Calculations on AgAu$_2$Zn (#225) with DFT-PBEsol yield a magnetic moment of 0.00 μ_B/atom.
With r²SCAN+rVV10, we obtain for ReTc5Sn2As12 (Cmc21) a magnetic moment of 0.00 μ_B/atom.
Calculations on La$_2$(CN$_2$)$_3$ (#167) with DFT-r2SCAN yield a magnetic moment of 0.00 μ_B/atom.
With r²SCAN+rVV10, we obtain for BaPb$_2$Sb$_2$ (#160) a magnetic moment of 0.00 μ_B/atom.
Calculations on Cs$_2$YbF$_4$ (#139) with DFT-r2SCAN (remark: the magnetic order is undecided) yield a magnetic moment of 0.01 μ_B/atom.
With r²SCAN+rVV10, we obtain for AgBi$_2$O$_2$I$_3$ (#139) a magnetic moment of 0.00 μ_B/atom.
Calculations on Au$_3$Cd (#221) with DFT-r2SCAN yield a magnetic moment of 0.00 μ_B/atom.
With r²SCAN+rVV10, we obtain for ReSi2O3(PO4)3 (P-1) a magnetic moment of 0.00 μ_B/atom.
With DFT-r2SCAN, we obtain for Ca3Rh3SiAs2 (P-62m) a magnetic moment of 0.00 μ_B/atom.
Calculations on MgSn$_2$WO$_6$ (#146) with DFT-r2SCAN yield a magnetic moment of 0.00 μ_B/atom.
Calculations on NaNbOF$_4$ (#9) with r²SCAN+rVV10 yield a magnetic moment of 0.00 μ_B/atom.
Calculations on MgPd5As (P4/mmm) with DFT-r2SCAN yield a magnetic moment of 0.00 μ_B/atom.
With r²SCAN+rVV10, we obtain for HgPt$_2$Te$_2$ (#166) a magnetic moment of 0.00 μ_B/atom.
With DFT-r2SCAN, we obtain for Re$_2$RuB (#63) a magnetic moment of 0.00 μ_B/atom.
With DFT-PBE, we obtain for CeMo$_2$P$_2$ (#139) a magnetic moment of 0.00 μ_B/atom.
With DFT-r2SCAN, we obtain for CdCN2 (R3m) a magnetic moment of 0.00 μ_B/atom.
With r²SCAN+rVV10, we obtain for caesium germanium iodide (#36) a magnetic moment of 0.00 μ_B/atom.
With DFT-r2SCAN, we obtain for ScNbMo2Ga (P4/nmm) (remark: the magnetic order is undecided) a magnetic moment of 0.00 μ_B/atom.
With DFT-r2SCAN, we obtain for Na$_2$(BF$_4$)(BH$_4$) (#5) a magnetic moment of 0.00 μ_B/atom.
Calculations on Pb$_2$BiBrCl$_6$ (#71) with r²SCAN+rVV10 yield a magnetic moment of 0.00 μ_B/atom.
With DFT-r2SCAN, we obtain for ThBeB$_5$ (#99) a magnetic moment of 0.00 μ_B/atom.
With DFT-r2SCAN, we obtain for Dy3Rh2PdBi3 (P-62m) (remark: 4f moments left out) a magnetic moment of 0.00 μ_B/atom.
Calculations on DyMgCu (#189) with DFT-r2SCAN (remark: 4f moments left out) yield a magnetic moment of 0.00 μ_B/atom.
Calculations on BaPd2Te2 (I4/mmm) with DFT-PBE yield a magnetic moment of 0.00 μ_B/atom.